Q: What does rev-vdW-DF2 with HSE06 band edges give for Tiᵢ in triclinic HZO (P-1) (chemically ordered alloy, elemental reservoirs (Δμi = 0 for all species)) (remark: a lower state may be missing; not checked against measurements)?
A: The formation energy with Fermi level in mid gap is -0.10 eV and the most stable charge with Fermi level in mid gap is 3 e.

Q: What does transition-state theory on ωB97M-V//r2SCAN+rVV10 give for the reaction C4H11Si* + H* → C4H10 + H2Si* at a full inhibitor layer of butylsilane (bound by SiH3(nBu) + H* → SiC4H11* + H2; 2.7 per nm²) on amorphous Al₂O₃ surface bearing 7.2 OH groups per nm² (in-plane cell area 1.11 nm²) (remark: r2SCAN+rVV10 missed its lab check on layers' densities and losses; one patch of a glass that a learned potential made; the slab has a lower form; with estimated vibrations)?
A: The log10 of the rate constant of the forward reaction in s⁻¹ (250 °C) is -4.7.

Q: What does harmonic transition-state theory on RPBE//rev-vdW-DF2 give for the conversion of adsorbed HCOOH and adsorbed oxygen into adsorbed HCOO and adsorbed OH on Ru(0001)?
A: The log10 of the forward rate constant in s⁻¹ (200 °C, per site at unit coverages) is 9.4, the log10 of the forward rate constant in s⁻¹ (300 °C, per site at unit coverages) is 10.0, the log10 of the forward rate constant in s⁻¹ (400 °C, per site at unit coverages) is 10.5 and the log10 of the backward rate constant in s⁻¹ (300 °C, per site at unit coverages) is 8.6.

Q: What does r2SCAN ΔSCF on r2SCAN+rVV10 geometries give for a surface Rh atom (bonded to H and 9 Rh, and to C of the adsorbate; level with the adsorbate-free surface's top heavy atom; one of 2 alike) beside reacted SiMe3(NHSiMe3) (split into C4H13NSi2 (on Rh) and 2 × CH3 (on Rh)) on bare (111)-oriented rhodium surface (at a coverage of 1.01/nm²) (remark: its lab check passed, but had no case like this; other products may be lower)?
A: The core-level Rh 3d5/2 binding energy (from the Fermi level, calibrated to one measured line) is 307.12 eV, the core-level Rh 3d5/2 binding-energy shift (relative to the substrate's own line) is -0.10 eV, the initial-state part of the Rh 3d5/2 shift (relative to the substrate's own line) is -0.20 eV and the final-state (screening) part of the Rh 3d5/2 shift (relative to the substrate's own line) is 0.10 eV.

Q: What does transition-state theory with Eckart tunneling on r2SCAN-D4//ωB97X-D3(BJ) give for AlH(CH₃)₂ + NH₂ → Al(CH₃)₂ + NH₃ (abstraction, gas phase) (remark: in ωB97M-V at 300 °C it's limited by collisions, so only an upper bound; overstated, as the saddle lies below the reactants)?
A: The log10 of the rate constant in cm³ molecule⁻¹ s⁻¹ (100 °C, high-pressure limit) is -9.2, the log10 of the rate constant in cm³ molecule⁻¹ s⁻¹ (200 °C, high-pressure limit) is -9.2, the log10 of the rate constant in cm³ molecule⁻¹ s⁻¹ (300 °C, high-pressure limit) is -9.1 and the log10 of the rate constant in cm³ molecule⁻¹ s⁻¹ (400 °C, high-pressure limit) is -9.1.

Q: What does DFT (PBEsol) give for a lone copper adatom on a pseudomorphic Rh monolayer film on Ir(111) (remark: the same calculation in r2SCAN+rVV10 missed its lab check on metal adatoms; the added element's arrangement is assumed)?
A: The adsorption energy from the free atom (negative if bound) is -3.443 eV.

Task: estimate the PBE0-D3(BJ)//ωB97X-D3(BJ) result for the FeBr₂(CO)₃ + CO dissociation channel of the isolated FeBr₂(CO)₄ molecule (remark: not checked against measurements; a ground state's spin is unsure).
Answer: bond dissociation energy at 0 K 0.97 eV

Task: estimate the HSE06 ΔSCF on r2SCAN geometries result for a Zn atom (neighbours O at 1.95, 1.97, 1.98 and 2.03 Å; nearest metal Zn at 3.04 Å) in amorphous InGaZnO₄ with a low mass density of 4.75 g cm⁻³ (defect-free quenched configuration #3) (remark: not checked against measurements; a learned potential made the glass).
Answer: core-level Zn 2p binding-energy shift (relative to its element's mean in the defect-free film) -0.04 eV

Q: What does rev-vdW-DF2 give for SiBrCl bound to the silicon-terminated (10-11) face of hexagonal-phase MoSi₂ (remark: this method missed its lab check; some starts fell apart, so it may be short-lived)?
A: The formation energy (against HCl(g), SiH4(g), HBr(g) and H2(g)) is -2.64 eV.

Task: estimate the DFT (PBEsol) result for a rutile TiO₂ supercell (8 formula units) containing 1 oxygen vacancy and 1 Mg substituting for Ti ((001) film, biaxial strain ε = 0%, minimum-energy configuration among those sampled, Cm space group) (remark: not checked against measurements).
Answer: theoretical band gap 2.2 eV

Q: What does harmonic transition-state theory on optB88-vdW//rev-vdW-DF2 give for the elementary step AlFI₂* → AlI₂* + F* at the Al/Co-terminated (110) surface of CoAl (remark: the same calculation in rev-vdW-DF2 missed its lab check on barriers; the barrier may be too low, as DFT didn't follow the whole path)?
A: The log10 of the reaction probability per collision from the gas (300 °C) is 0.0.

Task: estimate the LAK ΔSCF on r2SCAN geometries result for a Ga atom (neighbours O at 1.86, 1.93, 1.95, 1.96 and 2.00 Å; nearest metal Ga at 2.81 Å; 2.33 Å from the defect) at interstitial H (charge +1; as a hydroxyl; nearest metals Ga at 2.3 Å, Ga at 2.3 Å, Ga at 2.8 Å, Ga at 2.8 Å and Ga at 3.2 Å) in a-Ga₂O₃ (remark: not checked against measurements; a learned potential made the glass; without the cell's charged background, about 0.2 eV higher per unit of positive charge).
Answer: core-level Ga 2p binding-energy shift (relative to its element's mean in the defect-free film) 0.57 eV